DFT results

O interstitial in an electrode/dielectric/electrode stack of amorphous HfO2 between TaN(001) (2.1 Å from the outermost atomic plane of the electrode at interface 1, 8.0×10¹³ cm⁻²) was studied in PBEsol (remark: one site in one model), where its number of Bader electrons that the electrode gains from the defect equals -0.56 and its Bader charge of the O atom equals -1.29 e.
an O vacancy in a stack of amorphous HfO2 between Ru(0001) electrodes (2.3 Å from the electrode's outer plane at interface 2, at a site bonded to 3 Hf + 1 Ru, 10.5×10¹³ per cm²) was studied in r2SCAN (remark: one site in one model; the defect moves or rebonds away from this site; includes another atom's leaving its site), where its number of Bader electrons that the electrode gains from the defect equals 0.91 and its shortest distance across the vacancy, Hf-Ru equals 3.30 Å.
an O vacancy in an W(110)-electrode stack of amorphous Al2O3 holding 6.2 more O per nm² (in amorphous Al2O3, 7.9 Å from the outermost electrode layer at interface 2, site with 3 Al nearest neighbours, areal density 8.8×10¹³ cm⁻²) was studied in r2SCAN (remark: one site in one model; unstable Bader basins), where its number of Bader electrons that the electrode gains from the defect equals 1.10.
an O vacancy in a TiN(001)/amorphous ZrO2/TiN(001) stack (in amorphous ZrO2, 9.4 Å from the outermost electrode layer at interface 2, site with 4 Zr nearest neighbours, areal density 8.6×10¹³ cm⁻²) was studied in r2SCAN (remark: one site in one model), where its number of Bader electrons that the electrode gains from the defect equals 0.23 and its shortest distance across the vacancy, Zr-Zr equals 3.17 Å.